tetragonal Eu2ZnO2BrCl [I4mm] by r²SCAN → distance to the convex hull 104 meV/atom, cohesive energy (E_coh) 4.44 eV/atom, crystal density 6.56 g/cm^3
monoclinic C5H4ClN2O2Rh [P21/c] by r²SCAN+rVV10 → distance to the convex hull 238 meV/atom, cohesive energy (E_coh) 5.01 eV/atom, crystal density 2.29 g/cm^3